Crystal	System	Theory	Remark	Result
α-cristobalite SiO2(101) with 4.9 single silanols per nm²	band of the rock of CH3 bonded to N (mixed with the antisymmetric N-C stretch of CH3 bonded to N; the 3rd highest in wavenumber of 3 such; 2 modes per cell) at the reacting site after the step Zr-O-H* + Hf(NMe2)4 → Zr-O-Hf(NMe2)3* + HNMe2 (earlier: ZrCl4 binds at O-H and loses Cl as HCl, then H2O replaces the grafted group's Cl with OH, releasing HCl (three times)), 1.6 nm² cell	r2SCAN+rVV10	such values missed their lab check in r2SCAN+rVV10; the product may have lower forms	lowest harmonic frequency in the band 1069 cm^-1; position of the band's highest-lying mode in the harmonic approximation 1074 cm^-1
OH-terminated α-Al2O3(1-102) with 4.1 terminal OH nm⁻² and 4.1 bridging OH nm⁻²	band of the bend of OH bonded to three Al (the highest in wavenumber of 4 such; 3 modes per cell) at the reacting site after the step O-H* + HfCl4 → O-HfCl3* + HCl, supercell cross-section 1.2 nm²	r2SCAN+rVV10	such values missed their lab check in r2SCAN+rVV10; the product may have lower forms	lowest harmonic frequency in the band 1211 cm^-1; position of the band's highest-lying mode in the harmonic approximation 1246 cm^-1; ω_harm for an E-field along the surface normal 1230 cm^-1; harmonic wavenumber ν̃ probed by an in-plane electric field 1225 cm^-1